Formula; Symmetry; System; Functional; Valence band maximum below the vacuum level [eV]
(10-2)-oriented BiScS3 surface; P21/m; outermost layer S (out of ScS), subsurface BiS, Sc (out of ScS) and S, from the bulk band edges; r2SCAN+rVV10; 6.1